With BLYP, we obtain for V2RuIrO8 (space group P2/m) (remark: doubtful: it includes the strain energy of another functional's geometry) an E_mix (ref. Ru3IrO8 and V3IrO8, both P2/m) of 23.96 meV atom⁻¹.